{"formula": "Co3Pd4", "sg": "C2/m, No. 12", "xc": "DFT (PBEsol)", "total magnetic moment per atom [μ_B/atom]": 1.0}
{"formula": "Nb2CN", "sg": "P4/mmm, No. 123", "xc": "WC", "remark": "doubtful", "density of states within about 0.4 eV of the Fermi energy [states/eV per atom]": 0.444}
{"formula": "1T-HfS2", "case": "nanosheet, 4 monolayers", "lab value": "bulk HfS2 (P-3m1): band gap 1.9 eV", "xc": "DFT-LDA", "calculated band gap [eV]": 0.8}
{"formula": "ZrTi4N5", "sg": "I4/m, No. 87", "xc": "DFT (PBEsol)", "min. optical phonon freq. at Γ (imag. as negative) [cm-1]": 185.9}